At the r2SCAN+rVV10 level, a freestanding (010)-oriented monoclinic ZrO₂ (P21/c) thin film with a thickness of 6 cation layers (substitutional NH on O sites, 1 per side per 27 Å² cell) (remark: not checked against measurements) shows an E_surf (mean of both faces, relative to the crystal and free NH3 and H2O at 0 K) of 2.30 J/m2, an E_form referenced to monoclinic P21/c bulk and free molecular NH₃ and H₂O at 0 K of 642.0 meV per cation and a formation energy per NH replacing one O of the pristine slab, using NH₃ and producing H₂O (negative if favorable) of 1.173 eV.

According to LDA on r2SCAN+rVV10 geometries, a free-standing (001) film of 6 cation layers cut from monoclinic (P21/c) HfO2 (2×1 cell, bare) (remark: not checked against measurements) has an E_surf (mean of both faces) of 1.99 J/m2, a ΔE vs. bulk monoclinic (P21/c) of 545.2 meV per cation and a magnitude of the vacuum potential step across the slab of 0.00 eV.

At the r2SCAN+rVV10 level, a freestanding (001)-oriented Hf₀.₅Zr₀.₅O₂ thin film 12 cation layers thick, cut from the ferroelectric orthorhombic Pca2_1 phase (Ps along c, interleaved Hf and Zr atomic layers, H⁺(ads) on the negative surface and OH⁻(ads) on the positive, 1 each per 26 Å² cell) (remark: not checked against measurements) shows an E_surf (mean of both faces, relative to the crystal and free H2O at 0 K) of 1.48 J/m2, a formation energy relative to monoclinic P21/c bulk and gas-phase H₂O at 0 K of 242.8 meV per cation and a ΔE_bulk of the parent phase relative to the m-phase (P21/c) of 39.3 meV per cation.